(110)-oriented aluminum with 13.3 × 10¹⁴ oxygen atoms/cm² added to its bare surface, recoil ejection of O from the surface, T = 0 K, cell area A = 0.90 nm², outward recoil ⊥ surface, outermost O bound to 2 substrate Al atoms by r²SCAN molecular dynamics (remark: not checked against measurements) → est. post-escape outward K.E. of O (recoil energy 10.72 eV) 0.28 eV, est. post-escape outward K.E. of O (recoil energy 12.9 eV) 2.89 eV
P on Ta's site in amorphous TaC, mean over sites by PBEsol on r²SCAN geometries (remark: not checked against measurements; a learned potential made the glass; some hops differ from the host atom's; sites were chosen for an easy hop of the host's atom) → energy gained on bringing a Ta vacancy from far away to a neighbouring site 0.66 eV, vacancy-assisted diffusion activation energy measured from the Ta self-diffusion value (difference of migration barriers, less the binding to the vacancy) -1.50 eV
bare Au(111), ordered monolayer of the phosphonic acid C11H26NO3P (R-PO(OH)2 → RPO3H* + ½ H2, R = 11-aminoundecyl), 3.43 molecules per nm², 1 per cell by optB88-vdW on rev-vdW-DF2 geometries (remark: not checked against measurements; noisy by about 0.05 eV; without the herringbone reconstruction) → surface work function prior to functionalisation 5.48 eV
substitutional Nb impurity at a lattice site 3.8 Å beneath the (100) surface of Ir by rev-vdW-DF2 (remark: the real surface reconstructs, unlike this one) → height of Nb relative to the top atomic plane of the clean surface -3.77 Å, Δr(Nb) relative to the lattice site 0.00 Å, minimum Nb–Ir interatomic distance 2.72 Å, Nb Bader charge 1.46 e, Δr<sub>max</sub> (host atoms) 0.06 Å
rutile germanium(IV) oxide (P4<sub>2</sub>/mnm), Tc-on-Ge substitution, lowest formation energy configuration for each q by r2SCAN (remark: not checked against measurements) → defect relaxation volume for q = 0 5.9 Å3
ordered Hf<sub>0.5</sub>Zr<sub>0.5</sub>O<sub>2</sub> (Pc), defect pair of a C-on-O substitution and a N-on-O substitution, polar orthorhombic phase, Hf and Zr in alternate (001) planes, charge 0, spin 1/2, on the O site with 2 Hf and 2 Zr at a mean 2.19 Å and the O site with 2 Hf and 2 Zr at a mean 2.19 Å, about C1 symmetry, nucleus: Hf with 6 O at 2.07 to 2.22 Å and 1 C at 2.38 Å, 2.38 Å from the atom with the most spin by r²SCAN on HSE06 geometries → Voronoi atomic spin population ρ 0.057 electrons
tetragonal SrTiO3 (I4/mcm), Ru on Ti's site, charge +2, spin 1, about C1 symmetry, nucleus: Ru with 6 O at 1.86 to 1.97 Å, part of the defect and with the most spin by r²SCAN on HSE06 geometries (remark: some of the distortion may be the host's own) → Voronoi atomic spin population ρ 1.247 electrons
hydroxyl-covered monoclinic ZrO<sub>2</sub>(-111) with a bridging OH density of 4.5 × 10¹⁴ cm⁻², surface Zr atom (bonded to 6 O, and to O of the adsorbate; 1.3 Å below the adsorbate-free surface's top heavy atom) beside the adsorbed product of the step O-Hf(NEtMe)3* + H2O → O-Hf(NEtMe)2(OH)* + HNEtMe (earlier: Hf(NEtMe)4 binds at O-H and loses NEtMe as HNEtMe), coverage 0.75 × 10¹⁴ cm⁻² by r²SCAN ΔSCF on r²SCAN+rVV10 geometries (remark: its lab check passed, but had no case like this; the product may have lower forms; less sure for a transition metal in a compound) → initial-state part of BE(Zr 3d5/2) − BE(substrate Zr 3d5/2) 0.19 eV
clean Rh(111) surface, band of the Rh-O stretch of O bonded to Mo and Rh (2 modes per cell) at the reacting site before the step MoO2Cl* → MoO2* + Cl* (earlier: MoO2Cl2 dissociates at its bond to Cl), cell covering 1.0 square nanometres by r²SCAN+rVV10 (remark: such values missed their lab check in r2SCAN+rVV10) → harmonic frequency ω of the band's lowest-frequency mode 348 cm-1, harmonic vibrational frequency of the band's highest mode 376 cm-1
rhombohedral perovskite lanthanum aluminium oxide, Mg-on-Al substitution, total spin moment of 1 μB in the 0 charge state and 0 μB in the -1 charge state by DD-r²SCAN (remark: such values missed their lab check) → accepting-mode phonon energy ħΩ for charge state 0, along the 0/-1 configuration coordinate 29 meV, E(q = -1, R<sub>eq</sub> of q = 0) − E(q = -1, R<sub>eq</sub> of q = -1) 1.39 eV, S<sub>HR</sub> in charge state -1, from the geometry of charge state 0 34, accepting-mode phonon energy ħΩ for charge state -1, along the 0/-1 configuration coordinate 35 meV, full width at half maximum of the emission band at 0 K for electron capture at charge 0 0.64 eV
N at the Cu(111)/B1-TaN(111) CSL interface (Ta termination), one impurity atom per 0.72 nm², near-coincidence match of 13:9 surface cells, in-plane rotation 13.9°, misfit accommodated by straining TaN -2.3% and -2.3% by r2SCAN (remark: not checked against measurements; an idealized interface, with no sites tried inside the TaN; the partner has distorted; the conductor would break within itself first) → surface segregation energy of an interstitial solute from bulk Cu onto the TaN fracture surface (< 0 when bound) -5.05 eV
2H-aluminium nitride, defect pair of a Sc-on-Al substitution and a native N interstitial, charge +1, spin 1, about Cs symmetry, nucleus: Al with 4 N at 1.84 to 1.91 Å, 2.6 Å from the atom with the most spin, mean of 2 alike by PBEsol on HSE06 geometries → quadrupole coupling constant C<sub>Q</sub>(²⁷Al) 12.9 MHz, Voronoi atomic spin population ρ 0.035 electrons